Simulation summary

Within DFT-r2SCAN, Ge substituting for Zn in zinc-blende ZnSe (F-43m) (1 in 16) is found to have a substitutional energy of 2.4 eV.
Ti substituting for Nb (7-fold site) in Nb3B4 (C2/m) (1 in 15) was studied in DFT-HSE06, where its substitutional energy equals -0.5 eV.
A Hf(Ti) center in magnesium titanium nitride MgTi3N (R-3m) (site fraction 1/21) was studied in SG4 (remark: doubtful: it includes the strain energy of another functional's geometry), where its substitutional energy equals 0.2 eV.
A Sb(Ge) center (site 3 of 5) in ordered Sn0.375Ge0.3125Si0.3125 (P3m1) (site fraction 1/15) was studied in mBEEF (remark: doubtful: it includes the strain energy of another functional's geometry), where its substitutional energy equals 0.7 eV.
A Cu(Ir) center (next to 2 In and 10 Ir) in intermetallic Ir8In (I4/mmm) (site fraction 1/24) was studied in DFT (LDA) (remark: doubtful: it includes the strain energy of another functional's geometry), where its substitutional energy equals 0.1 eV.
Within BEEF-vdW, Ta substituting for Y (15-fold site) in Y2Co12P7 (P-6) (1 in 4) (remark: doubtful: it includes the strain energy of another functional's geometry) is found to have a substitutional energy of 1.7 eV.
Within r2SCAN+SOC, a Sb(Nb) center in Zr5NbCN5 (P4/mmm) (site fraction 1/4) (remark: doubtful: it includes the strain energy of another functional's geometry) is found to have a substitutional energy of 5.5 eV.
A Pt(Si) center in akimotoite (MgSiO3) (site fraction 1/8) was studied in DFT-HSE06, where its substitutional energy equals 7.4 eV.